Within r2SCAN meta-GGA, an O atom (bonded to 2 In, 1 Ga and 1 Zn; 2.77 Å from the defect) at interstitial H (charge -1; as H on metal; nearest metals In at 1.7 Å, Zn at 2.5 Å, Ga at 2.7 Å, Ga at 2.7 Å and Ga at 3.6 Å) in amorphous InGaZnO4 (cooled at 3 K/ps) (remark: not checked against measurements; a learned potential made the glass; usually not the lowest form at this charge; includes a lasting rearrangement of the glass; without the cell's charged background, about 0.2 eV higher per unit of positive charge; with the core hole its sign may differ) is found to have an initial-state ΔBE(O 1s) vs. the O mean in the defect-free film of 0.06 eV and an O 1s binding energy shift without final-state effects, relative to the same atom in the absence of the defect of 0.23 eV.